Simulation summary

AgBC4P3N (R3m, no. 160) / r²SCAN (remark: doubtful: two programs disagree under PBEsol) / lattice constant c 10.27 Å